Calculated properties

| crystal | space group | system | functional | result | measured |
|---|---|---|---|---|---|
| orthorhombic Rb2MgH4 | Pnma | - | DFT-HSE06 | computed band gap 4.97 eV | - |
| Zr6ZnGa | Fm-3m | - | DFT-r2SCAN | formation energy -0.25 eV per atom | - |
| orthorhombic SrCa2Pt | Cmcm | - | r2SCAN+rVV10 | volume 32.4 Å³ per atom | - |
| monoclinic HfTaSe4 | C2/m | - | r2SCAN+rVV10 | elongation of the equilibrium shape 1.19; flatness of the equilibrium shape 2.86; share of the equilibrium shape on its main form of face 56 %; mean surface energy of the equilibrium shape 0.36 J/m²; formation energy of a 5 nm particle -1.113 eV per atom; sphericity of the equilibrium shape 0.74 | - |
| trigonal Ti16N | P-3m1 | no spin | DFT-r2SCAN | volume 16.5 Å³ per atom | - |
| InGa2AlO6 | C2/c | (010) surface | DFT-r2SCAN | surface energy 1.34 J/m² | - |
| tetragonal La2Cu2Ag | P4/mbm | neutral Cu-site vacancy (V_Cu) | DFT-r2SCAN | change of the net moment by a vacancy 0.00 μB | - |
| trigonal Ti8In4CN3 | P-3m1 | - | DFT-r2SCAN | formation energy -1.11 eV per atom | - |
| cubic Li4Zr3S8 | P4132 | - | DFT-r2SCAN | volume 19.3 Å³ per atom | - |
| Ce2SeS | P4/mmm | (001) surface | r2SCAN+rVV10 | surface energy 0.80 J/m² | - |
| monoclinic Sr3Al2P4 | C2/c | - | DFT-r2SCAN | volume 24.9 Å³ per atom | - |
| FeB-type HfSi | Pnma | - | r2SCAN+rVV10 | density 10.21 g/cm³; energy above competing phases -85 meV/atom; cohesive energy 6.63 eV/atom; states at Fermi level 0.19 per eV per atom | density 10.27 g/cm³ (FeB type) |
| orthorhombic Sr3CuAu2 | Pnma | (102)-oriented surface | r2SCAN+rVV10 | surface energy 0.67 J/m² | - |
| hexagonal ErNiIn | P-62m | - | r2SCAN+rVV10 | formation energy -0.58 eV per atom | - |
| rock-salt BaSe | Fm-3m | - | r2SCAN+rVV10 | density 4.98 g/cm³; energy above competing phases -340 meV/atom; cohesive energy 4.86 eV/atom | density 5.02 g/cm³ (cubic, 298 K), cohesive energy 800 kJ/mol (heats of formation) |
| ZnIn2SnN4 | I-42m | - | DFT-r2SCAN | magnetic moment 0.00 μB per atom | - |